Simulation summary

Compound	Space group	System	experiment	Method	Remark	Result
Mo₂Cu₃O₉	P1̄	-	-	PBEsol+DMFT	-	largest local d moment surviving at long times in the paramagnet 0.858 Bohr magnetons; maximum instantaneous local moment of a d shell 0.945 Bohr magnetons
SnS₂	R3̄m	-	SnS2 (CdI2 type, berndtite, P-3m1): band gap = 2.2 eV	optB88-vdW	-	calculated widest DOS gap near the Fermi level E_F 0.945 eV; calculated HOMO-LUMO gap 0.945 eV
PdHf₂Ge₂	P4/mbm	As_Ge, 1 out of 12	-	BEEF-vdW	-	density of states N(E) averaged over approximately E_F ± 0.4 eV 0.410 states/eV per atom
ZnAuSc	P6̄2m	-	-	DFT-HSE06	-	heat of formation -0.66 eV per atom
CuPtNb	P6̄m2	(112̄0) surface, 4.3 Å thin film	-	DFT-PBEsol	-	γ_surf 2.30 J m⁻²
RbAgZnS2	Cmme	-	-	DFT-HSE06	-	volume 26.1 Å^3/atom
PdCa₆Sb₂	P6̄2m	Bi_Sb, 1 out of 6	-	DFT-PBEsol	-	density of states N(E) averaged over approximately E_F ± 0.4 eV 0.603 states/eV per atom
GaZn₂Rh₄Ti	P4/mmm	Zn_Ga[0], simulation box of 32 atoms	-	DFT-r2SCAN	-	average nearest-neighbor outward relaxation at the defect site 0.020 Å; max. displacement of host atoms 0.025 Å
ZrNi6Ge6	P-31m	neutral Zr-on-Ge antisite (site 1 of 3), 39-atom cell, from the pure elements	-	PET-OMat-S (machine-learned potential)	-	E_form 0.55 eV
TaHf₂TiSe₈	C2/m	Te_Se (next to 1 Hf and 2 Ta), 1 out of 24	-	HSE06+D3(BJ)	doubtful: it includes the strain energy of another functional's geometry	substitution energy E_sub 0.83 eV
Co₂PdGe₂	P4/mbm	(1 0 0) surface, 10.2 Å thin film	-	DFT (LDA)	doubtful: it includes the strain energy of another functional's geometry	γ_surf 2.45 J m⁻²
K2FeC4O4	Fddd	Mn substituting for Fe, 1 in 4	-	DFT-r2SCAN	-	calculated widest DOS gap near the Fermi level E_F 2.892 eV; calculated HOMO-LUMO gap 0.435 eV
Al₄ZnMgO₈	R3m	N_O (next to 2 Al, 1 Mg and 1 Zn), 1 out of 16	-	MS0	-	net spin magnetisation per cell 0.999 Bohr magnetons; largest on-site spin moment 0.461 Bohr magnetons
PbHf₂C MAX phase	-	(112̄0) surface, 6.7 Å thin film	-	DFT-HSE06	-	vacuum work function 3.52 eV
Ca2Ti3O8	C2/m	In substituting for Ca, 1 in 8	-	DFT-HSE06	-	calculated widest DOS gap near the Fermi level E_F 4.322 eV; calculated HOMO-LUMO gap 0.000 eV
Ti4Ru	R-3m	(10-10) surface, 6.4 Å film	-	DFT-PBEsol	-	vacuum work function 3.61 eV
Bi₃Au₃Ba	P6₃/m	v_Au[0], 28-atom host supercell, chemical potentials taken from the elemental phases	-	DFT-PBEsol	-	E_form 0.65 eV
In₂Li₃	R3̄m	-	-	DFT-PBEsol	-	calculated energy gap 0.00 eV
LiO2	Pa-3	(001) surface, 9.6 Å film	-	HISS	-	E_vac − E_CBM 4.34 eV
rutile SnO₂	P4₂/mnm	Si_O, 1 out of 16	-	DFT-r2SCAN	-	c 3.282 Å; average distance from the dopant site to its 3 nearest neighbors 2.220 Å; relative change in mean atomic volume 6.293 %
Zr₆TeSSe₁₀	P1	-	-	TPSSh	-	calculated energy gap 0.76 eV
Ti3TaIn2	P-3m1	(11-20) surface, 9.3 Å film	-	HISS	-	vacuum work function 4.66 eV
AlAg₂La₈	C2/m	(1 1 0) surface, 14.8 Å thin film	-	DFT-PBEsol	-	density of states N(E) averaged over approximately E_F ± 0.2 eV 1.254 states/eV per atom
Y3Zn	P4/mmm	Cd substituting for Zn, 1 in 8	-	HISS	-	density of states N(E) averaged over approximately E_F ± 0.4 eV 0.924 states/eV per atom
Ga₂Sc₃N₅	-	(001) film, ≈8-Å-thick layer, film plane {110} in the underlying cubic frame, outermost N exchanged for As	-	DFT-PBEsol	-	vacuum work function 4.54 eV
1T-TiSe₂	P3̄m1	Re_Ti, doped with 11.1% rhenium	-	rev-vdW-DF2	doubtful	net spin magnetisation per cell 0.008 Bohr magnetons; largest on-site spin moment 0.005 Bohr magnetons
In₄AgNi	P4/mmm	v_In[0], simulation box of 24 atoms	-	DFT-PBEsol	-	density of states N(E) averaged over approximately E_F ± 0.4 eV 0.426 states/eV per atom
YGe₂NbO₆	Amm2	(0 1 0) surface, 6.2 Å thin film	-	SOGGA	doubtful: it includes the strain energy of another functional's geometry	γ_surf 0.61 J m⁻²
Pt4AuSn	P21/m	-	-	DFT-PBEsol	-	heat of formation -0.19 eV per atom
TlGa3S4	I422	-	-	DFT-r2SCAN	-	volume 22.7 Å^3/atom
Ir₂Ta	I4₁/amd	(1 0 1) surface, 7.7 Å thin film	-	r2SCAN+SOC	doubtful: it includes the strain energy of another functional's geometry	γ_surf 3.38 J m⁻²
GaAlSe3	C2/m	sheet, 2 layers	-	vdW-DF-C09	-	E_vac − E_CBM 4.47 eV